free-standing (100) slab of polar orthorhombic (Pca21) HfO$_{2}$ with 4 cation layers, polar c axis, bare surfaces by r2SCAN+rVV10 (remark: not checked against measurements) → avg. cation Bader charge, cation layer no. 1 from surface, avg. of both faces 2.59 e, avg. cation Bader charge, cation layer no. 2 from surface, avg. of both faces 2.65 e